Calculated properties

Compound; Symmetry; Case; Method; Remark; Ionisation energy [eV]
orthorhombic Bi3InSe6 (100); Cmc21; 11.5 Å thick film; PBEsol+D3(BJ); -; 4.88
tetragonal Zn2OSe (110); I-42d; 3.6 Å thick film; PBEsol+D3(BJ); -; 6.10
monoclinic bismuth orthotantalate (010); Cm; 7.9 Å thick film; TM; -; 6.42
ScInS3; -; neutral S vacancy (next to 1 In and 2 Sc) in a sheet, periodic cell with 20 atoms; r2SCAN; doubtful; 6.41
monoclinic RbZnI3 (001); C2/m; 5.8 Å thick film; EV93; -; 5.80
monoclinic B5As3Sb2 (100); C2; 11.7 Å thick film; r2SCAN+D3(BJ); -; 5.42
trigonal InGa2AlP4 (11-20); P3m1; 5.9 Å thick film; r2SCAN; -; 5.86
monoclinic Ca4O3F2 (110); C2/m; 12.6 Å thick film; vdW-DF3-opt1; -; 4.26
monoclinic GaAl3P2Sb2 (010); Cm; 8.2 Å thick film; r2SCAN+D3(BJ); -; 5.42
monoclinic manganese gallium oxide (110); C2/m; 11.5 Å thick film; LDA; not the ground state; 4.62
orthorhombic Ag2GeSTe2 (100); Cmc21; 19.5 Å thick film; r2SCAN; -; 5.10
trigonal MgCdSSe (11-20); P3m1; 10.4 Å thick film; r2SCAN+rVV10; -; 6.44